Computed values

tetragonal Pd2AuZn3 (space group P4/mmm, No. 123), +1% biaxial strain in the (001) plane by optB86b-vdW -> mean atomic volume 15 A^3/atom